DFT results

We ran r2SCAN+rVV10 + SOC on a vacancy of Ti in free-standing monolayer TiS3 (remark: the same atoms are lower as another defect; such values missed their lab check) and found that its (0/−) thermodynamic transition level above the valence band edge is 0.57 eV, its (0/−) thermodynamic transition level below the conduction band edge is -0.05 eV and its vacuum-referenced (0/-1) charge transition level is -5.02 eV. We ran r2SCAN+rVV10 with HSE06 band edges on tungsten incorporated on the cadmium sublattice in wurtzite CdSe [P6_3mc, No. 186] (remark: spin-orbit coupling matters here, and is left out; less sure for a partly filled d or f shell) and found that its (2+/+) thermodynamic transition level above the valence band edge is 1.33 eV and its (2+/+) thermodynamic transition level below the conduction band edge is 0.25 eV. We ran r2SCAN+rVV10 on r2SCAN geometries on copper interstitial in hydrogenated silicon nitride glass (SiN:H), 20 at.% hydrogen (ensemble mean over amorphous models, lowest-energy site in each) (remark: not checked against measurements; the glass is a bond-switching model; the guest binds to a flaw of the glass in some cells; inside a band) and found that its (2+/+) thermodynamic transition level above the valence band edge is -0.07 eV. We ran r2SCAN+rVV10 + SOC on interstitial sulfur embedded within a suspended 2H-phase MoS2 monolayer subjected to 2% equibiaxial compression (remark: the same atoms are lower as another defect; such values missed their lab check) and found that its (0/−) thermodynamic transition level above the valence band edge is 1.70 eV, its (0/−) thermodynamic transition level below the conduction band edge is 0.22 eV and its vacuum-referenced (0/-1) charge transition level is -4.33 eV. When the tantalum interstitial in In4AsP3 [P-43m, No. 215] (alloy with ordered site occupancies) is calculated with DD-RSH-CAM (remark: a lower state may be missing; spin-orbit coupling matters here, and is left out; less sure for a partly filled d or f shell; a charge may not be stable; an unsure finite-size correction; this method missed its lab check), the (5+/4+) thermodynamic transition level above the valence band edge is 0.22 eV and the (5+/4+) thermodynamic transition level below the conduction band edge is 0.96 eV. We ran G0W0 from r2SCAN + r2SCAN relaxation energies on Re on Si's site in zinc-blende GeSi [F-43m] (remark: spin-orbit coupling matters here, and is left out; less sure for a partly filled d or f shell; not converged with the cell's size; not checked against measurements) and found that its (0/−) thermodynamic transition level above the valence band edge is 0.45 eV. In the lab, Si (Fd-3m) shows a defect level above the valence band of 0.3 eV (for Os, donor, interstitial (uncertain)) and a defect level above the valence band of 0.3 eV (for Os, donor, probably interstitial). When the osmium interstitial in Si (spin-polarized, total moment 1 μB at charge state +1 and 2 μB at charge state 0) is calculated with HISS (remark: this method missed its lab check), the (+/0) thermodynamic transition level above the valence band edge is 0.50 eV and the (+/0) thermodynamic transition level below the conduction band edge is 0.92 eV. When arsenic incorporated on the aluminum sublattice in Al7BN8 [Cm, No. 8] (atomically ordered alloy, substitution at the 4b Wyckoff site, 4 neighbouring N atoms, average site–N distance 1.90 Å) is calculated with G0W0 from r2SCAN + r2SCAN relaxation energies (remark: the host's gap may be too narrow; a doubtful quasiparticle; not converged with the cell's size; not checked against measurements), the (2+/0) thermodynamic transition level above the valence band edge is 3.50 eV. When boron incorporated on the oxygen sublattice in ZnInGaO4 [R3m, No. 160] (3a site, CN = 3 (Ga), d_avg = 1.91 Å) is calculated with DD-RSH-CAM (remark: a lower state may be missing; an unsure finite-size correction; the host's gap may be too wide), the (5+/3+) thermodynamic transition level above the valence band edge is 2.41 eV and the (5+/3+) thermodynamic transition level below the conduction band edge is 2.06 eV. When chromium incorporated on the hafnium sublattice in t-HfO2 is calculated with G0W0 from r2SCAN + r2SCAN relaxation energies (remark: less sure for a partly filled d or f shell; a charge may not be stable; the host's gap may be too narrow; not converged with the cell's size; not checked against measurements), the (2+/+) thermodynamic transition level above the valence band edge is 1.73 eV. We ran hybrid DFT (HSE06) on N on O's site in amorphous In-Ga-Zn oxide (In:Ga:Zn = 1:1:2) (at an O site originally bonded to Ga at 1.80 Å, Ga at 1.88 Å, Zn at 1.96 Å) (remark: a learned potential made the glass; not checked against measurements, and a related check on crystals missed; one site in one model) and found that its (+/−) thermodynamic transition level above the valence band edge is 1.38 eV. We ran r2SCAN with HSE06 band edges + a polaron self-interaction correction on lanthanum incorporated on the aluminum sublattice in yttrium aluminum garnet (Y3Al5O12) (16a site, CN = 6 (O), d_avg = 1.92 Å) (remark: less sure for a partly filled d or f shell; the host's gap may be too narrow) and found that its (+/0) thermodynamic transition level above the valence band edge is 0.96 eV and its (+/0) thermodynamic transition level below the conduction band edge is 5.30 eV.